With RPBE, we obtain for ordered Cd-for-Cu substitution (1 per 16 Cu sites) in Cu in Fm3̄m (Cu₁₅Cd (neutral, Im-3m), loaded in tension along [110] with the transverse and shear stresses relaxed) (remark: not checked against measurements; earlier instabilities weren't tested) an ideal tensile strength (first maximum of the true stress) of 3.63 GPa, a nominal tensile strain at the stress maximum of 7.5 % and an ideal tensile strength change (σ_alloy − σ_host)/σ_host of -18.2 %.